Calculated properties

DFT-HSE06 predicts that interstitial H near the a-Al2O3/a-InGaZn4O7 interface (1.1 Å inside a-Al2O3 from interface 1, coordinated by 1 O (q = +1) or by 1 Ga and 1 Zn (q = -1)) (remark: one site in one model; one charge is only metastable; its depth differs with its charge; this method missed its lab check) has a trap energy E_T − E_V for the +1/-1 transition, with respect to the a-InGaZn4O7 valence band of 3.62 eV, an E_C − E_t (+1/-1, a-InGaZn4O7) of -1.15 eV, a trap energy E_T − E_V for the +1/-1 transition, with respect to the a-Al2O3 valence band of 3.53 eV and an E_C − E_t (+1/-1, a-Al2O3) of 1.90 eV.